DFT results

Task: estimate the r2SCAN on HSE06 geometries result for the La-Ta pair (La_Zr–Ta_Zr) in monoclinic ZrO2 (space group #14) (charge +1, spin 1/2, about C1 symmetry, nucleus: Zr with 7 O at 2.01 to 2.38 Å, 2.22 Å from the atom with the most spin) (remark: hardly checked against measurements for such a metal; a lower, rearranged state exists; the isotropic part lacks core polarization; in a test radical the isotropic part was over 25% off the all-electron value).
Answer: axial ⁹¹Zr hyperfine coupling b (A∥ = a + 2b) -2.19 MHz